Computed values

Within r2SCAN+rVV10, the reaction O-Sn(NMe2)3* + H2 → O-SnH(NMe2)2* + HNMe2 (co-reactant's ligand exchange; following O-H* + Sn(NMe2)4 → O-Sn(NMe2)3* + HNMe2; the grafted Sn is bonded to one O of the surface) on α-cristobalite SiO2(101) with a single-silanol density of 4.9 nm⁻² (slab area 1.63 nm² per cell) (remark: not checked against measurements) is found to have a reactant adsorption energy (negative if bound) of -0.10 eV, an energy of reaction ΔEr (reactants and products both separated) of -0.01 eV, a ΔE (separated reactants → adsorbed products, before desorption) of -0.67 eV and a desorption energy E_des of the gaseous product of 0.66 eV.
the gas-phase dissociation YCl3(NMe3) → YCl3 + NMe3 was studied in PBE0-D3(BJ)//ωB97X-D3(BJ) (remark: not checked against measurements), where its ΔE_diss(0 K) equals 1.72 eV.
An ordered monolayer of the amine C18H39N (R-NH2 → RNH2*, R = octadecyl) on bare Ta(110) (4.35 molecules per nm², 1 per cell) was studied in rev-vdW-DF2 (remark: not checked against measurements), where its SAM formation energy per molecule vs the unfunctionalized surface and gas-phase precursor (negative if exothermic) equals -2.35 eV, its area-normalized reaction energy with respect to the uncoated substrate and the vapor (negative values favorable) equals -10.2 eV/nm² and its work function of the bare surface equals 5.04 eV.
The etch step *InF3 + HF(g) → *InF3-F + H (on 1 O) (HF splitting its H-F bond) on fluorinated cubic bixbyite In2O3(111) with F density 10.1 nm⁻² (at a site with one In that starts bonded to O at 2.09, O at 2.17, O at 2.29, F at 2.11, F at 2.16 and F at 2.24 Å, 1.78 nm² cell) was studied in r2SCAN+rVV10 (remark: a surface atom is also pulled from its site; the surface has many forms, and lower ones may exist; charges from the smooth valence density), where its total Bader charge of the gas-derived atoms in the adsorbed product state equals -0.02 e.
Within HSE06-D3(BJ)//r2SCAN+rVV10, the reaction La(N2H4)* + 3 Cl* → La vacancy + LaCl3(N2H4)(g) at a top La atom (originally bonded to 8 Cl) on LaCl3 surface with (10-10) orientation (1.96 nm^2 surface supercell) (remark: not checked against measurements) is found to have a desorption energy of the etching product of 5.05 eV.
Pca2₁ ZrO2 with 6.25% Sc on cation sites and 3.12% Cl on anion sites (0 GPa, Zr30Sc2O62Cl2 quasirandom supercell, single configuration) was studied in DFT (LDA) (remark: not checked against measurements), where its calculated energy gap (counting any defect levels) equals 3.8 eV.
Within DFT (r2SCAN), In on W's site in amorphous W2C (mean over sites) (remark: not checked against measurements; a learned potential made the glass; only 1 site gave a value; sites were chosen for an easy hop of the host's atom) is found to have a binding energy to a neighboring W vacancy (positive = attractive) of -0.43 eV, a vacancy-mediated migration barrier into an adjacent W vacancy of 0.72 eV and an Ea(vacancy hop) − Ea(W self-hop), from barrier difference minus vacancy binding of 0.12 eV.
A Hf atom (bonded to 4 Cl, and to 2 N of the surface) of intact adsorbed HfCl4 on GaN(10-10), with one NH2 on each top Ga and one H on each top N (coverage 1.01 per nm²) was studied in r2SCAN ΔSCF on r2SCAN+rVV10 geometries (remark: its lab check passed, but had no case like this; its calibration, in a metal, may not carry over; less sure for a transition metal in a compound), where its EB(Hf 4f7/2) (adsorbate-free surface E_vac = 0, calibrated to one experimental line) equals 21.11 eV.
the protonolysis reaction AlH(CH3)2 + CH3C(O)OH → Al(CH3C(O)O)(CH3)2 + H2 in the gas phase was studied in transition-state theory with Eckart tunneling on r2SCAN-D4//ωB97X-D3(BJ) (remark: the same calculation in ωB97M-V missed its lab check on rates; in ωB97M-V at 300 °C it's limited by collisions, so only an upper bound; overstated, as the saddle lies below the reactants), where its log₁₀ of the rate coefficient in cm³ molecule⁻¹ s⁻¹ at 100 °C in the high-pressure limit equals -9.4, its log₁₀ of the rate coefficient in cm³ molecule⁻¹ s⁻¹ at 200 °C in the high-pressure limit equals -9.3, its log₁₀ of the rate coefficient in cm³ molecule⁻¹ s⁻¹ at 300 °C in the high-pressure limit equals -9.3 and its log₁₀ of the rate coefficient in cm³ molecule⁻¹ s⁻¹ at 400 °C in the high-pressure limit equals -9.3.
initially bare α-MoO3(010), after adsorbing 10.8 HBr per nm² (1.29 nm² cell) was studied in r2SCAN+rVV10 (remark: a rebuilt layer, which a real surface needn't reach; from a provisional projection; the slab may be too thin), where its average ICOHP per intact Mo–O backbond prior to modification, for raised surface Mo coordinated to 3 added Br equals -2.73 eV and its average ICOHP of the intact Mo–O back bonds after modification for a lifted surface Mo atom bonded to 3 added Br equals -10.23 eV.
Within DD-PBE0 on HSE06 geometries, S on N's site next to Ti on Al's site in wurtzite AlN (P63mc) (charge +1, spin 1/2, about Cs symmetry, nucleus: Al with 4 N at 1.86 to 1.91 Å, 3.26 Å from the atom with the most spin, mean of 2 alike) (remark: the isotropic part lacks core polarization) is found to have an isotropic hyperfine parameter a for ²⁷Al of 4.87 MHz and an axial part b of the aluminum-27 hyperfine interaction (A∥ = A_iso + 2b) of 0.76 MHz.
gaseous SrCp2 (name: bis(cyclopentadienyl)strontium) was studied in binary-encounter-Bethe (BEB) theory on G0W0 levels//ωB97X-D3(BJ) (remark: not checked against measurements), where its 10 eV total electron ionisation (EI) cross-section equals 1.54 Å², its 12 eV total electron ionisation (EI) cross-section equals 3.26 Å², its 15 eV total electron ionisation (EI) cross-section equals 6.86 Å², its 20 eV total electron ionisation (EI) cross-section equals 13.0 Å², its 30 eV total electron ionisation (EI) cross-section equals 21.4 Å² and its 50 eV total electron ionisation (EI) cross-section equals 27.6 Å².
Within r2SCAN on r2SCAN+rVV10 geometries, a Pca2_1 HfO2 (011) slab in vacuum (8 cation layers) (biaxially strained by +1.5%, positive and negative faces capped with OH⁻ and H⁺ respectively, 1 of each per 38 Å² cell, polar axis [001]) (remark: not checked against measurements; the bare film is only metastable) is found to have a H2O adsorption energy per pair of charges placed on the faces, relative to the clean slab (negative if exothermic) of -2.703 eV.
An O atom (bonded to 2 Ga and 1 Zn; 2.96 Å from the defect) at an O vacancy holding two H (charge +2; as one H on metal and a hydroxyl; the missing O was bonded to 2 Ga and 1 Zn; nearest metals Ga at 1.7 Å, Zn at 2.0 Å, Ga at 2.9 Å, Zn at 3.0 Å and Ga at 3.3 Å) in amorphous Ga-Zn oxide (Ga:Zn = 1:5) was studied in HSE06 on r2SCAN geometries (remark: such values missed their lab check; a learned potential made the glass), where its ¹⁷O quadrupolar coupling constant C_Q equals 5.17 MHz.
Within ωB97M-V/C-PCM//B3LYP-D4, the Si-N cleavage reaction in the SiN_x wet etch by aqueous H3PO4 (model cluster SiF3-NHSiH3) (with 6 extra explicit water molecules and 1 M etchant, via an associative route) (remark: this method missed its lab check) is found to have a relative Gibbs energy of the pre-reactive complex (25 °C, separated reactants as zero) of 47.6 kJ/mol, a G(TS1) − G(separated reactants) for Si–O formation at 25 °C of 52.5 kJ/mol, a G_rel of the 1st intermediate (adduct, T = 25 °C, referenced to separated reactants) of 31.7 kJ/mol, a free energy of the hydrogen-transfer transition state TS2 with respect to the isolated reactants at 25 °C of 36.6 kJ/mol, a ΔG(separated reactants → adduct Int2) at 25 °C of 11.8 kJ/mol and a G(TS3, Si-O forming) − G(separated reactants) at 25 °C of 23.2 kJ/mol.
Al on Zr's site next to interstitial H in HfZrO4 (Pc) (polar orthorhombic phase, Hf and Zr in alternate (001) planes, charge +1, spin 1/2, about C1 symmetry, nucleus: O with 1 Zr at 2.04 Å, 1 Hf at 2.11 Å and 1 O at 2.28 Å, with the most spin) was studied in DD-PBE0 on HSE06 geometries (remark: a lower, rearranged state exists), where its ¹⁷O isotropic hyperfine coupling constant equals -39.6 MHz, its anisotropic ¹⁷O hyperfine coupling constant b (A∥ = a + 2b) equals -94.9 MHz, its ¹⁷O quadrupolar coupling constant CQ equals -10.2 MHz and its N↑ − N↓ in the atom's Voronoi cell equals 0.600 electrons.
The recoil ejection of GeF from the surface of initially clean Ge(100)-p(2×2) (asymmetric dimers) with 1.6 F/nm² added (center-of-mass impulse on GeF along the outward normal, with its Ge atom 1.68 Å below the highest atom and 3 Ge-Ge bonds to the substrate, cell area 1.28 nm², T = 0 K) was studied in RPBE on r2SCAN geometries (remark: the same calculation in r2SCAN missed its lab check on differences between elements' cohesive energies), where its neutral GeF removal energy at frozen geometry equals 3.52 eV.
Tc on Al's site in α-Al2O3 (R-3c) (charge +2, spin 1, about C1 symmetry, nucleus: O with 1 Tc at 1.87 Å and 3 Al at 1.91 to 2.11 Å, 1.87 Å from the atom with the most spin) was studied in PBEsol on HSE06 geometries, where its ¹⁷O isotropic hyperfine coupling constant equals 0.34 MHz, its anisotropic ¹⁷O hyperfine coupling constant b (A∥ = a + 2b) equals -7.16 MHz and its N↑ − N↓ in the atom's Voronoi cell equals 0.099 electrons.
Al0.67Sc0.33N:As (wurtzite, 8.33% of anion sites substituted) (0 GPa, Al32Sc16N44As4 quasirandom supercell, single configuration) was studied in r2SCAN+rVV10, where its mean Z* of As normal to the c axis equals -2.04 e and its mean Z*zz of As (z ∥ c) equals -2.90 e.
Within r2SCAN on HSE06 geometries, the As_Ge-As_Ge associate in rutile GeO2 (P42/mnm, #136) (charge +1, spin 1/2, about C2v symmetry, nucleus: O with 2 Ge at 1.87 to 1.88 Å and 1 As at 1.94 Å, 1.94 Å from the atom with the most spin, mean of 2 alike) (remark: this charge is never the stable one) is found to have a ¹⁷O quadrupolar coupling constant CQ of 8.21 MHz and a N↑ − N↓ in the atom's Voronoi cell of 0.069 electrons.
the gas-phase ligand-exchange reaction TaHBr4 + BH3 → TaH2Br3 + BH2Br was studied in CCSD(T)//ωB97X-D3(BJ) (remark: not checked against measurements), where its ΔHr(T = 298 K) equals 55.0 kJ/mol.
HF attack on a ScF2(H2O)-NHSc(OH)2(H2O) cluster representing ScN with Sc–N bond rupture in aqueous medium (3 additional explicit H₂O, etchant at 1 mol L⁻¹, path starting with binding of the new group at the metal center) was studied in B3LYP-D4/C-PCM (remark: this method missed its lab check; the metal has fewer neighbors than in many solids, so may react far more easily than its film; the metal may hold too few waters; ωB97M-V's barriers on metals are below measured ones; forms with a further bridge, which can be much lower, were left out), where its Gibbs free energy rise ΔG (25 °C, between the two barrier-defining points of ωB97M-V) equals 49.6 kJ/mol.
Within LAK on r2SCAN geometries, a Zn atom (bonded to 4 O; 3.35 Å from the defect) at interstitial H (charge -1; as a hydroxyl; nearest metals Zn at 2.2 Å, Zn at 2.4 Å, Zn at 2.5 Å, Zn at 2.5 Å and Zn at 2.6 Å) in amorphous In-Zn oxide (In:Zn = 1:3) (remark: such values missed their lab check; a learned potential made the glass; it may ionize in a larger cell; metals trap two of the electrons, and in HSE06 such forms are almost never as stable as charge +1) is found to have a C_Q(⁶⁷Zn) of 13.9 MHz.
Zn migration by the vacancy mechanism in ZrC (Fm-3m) (on C's site, paired with a vacancy of C) was studied in DFT (r2SCAN) (remark: not checked against measurements; activation energies built on it missed their lab check), where its 3D migration barrier equals 3.26 eV and its highest transition-state energy among the impurity hops, referenced to the ground-state impurity–vacancy complex equals 1.62 eV.